sodium iron sulfide (Na3FeS3) (P21/c), at 300 kelvin
functional: r2SCAN meta-GGA
frequency at 50% cumulative lattice thermal conductivity for 100 nm grains: 42 cm^-1
frequency at 90% cumulative lattice thermal conductivity for 100 nm grains: 136 cm^-1

Ba2Ag(PO4)2 (C2/m), at 600 kelvin
functional: r2SCAN meta-GGA
frequency at 50% cumulative lattice thermal conductivity for 100 nm grains: 50 cm^-1
frequency at 90% cumulative lattice thermal conductivity for 100 nm grains: 194 cm^-1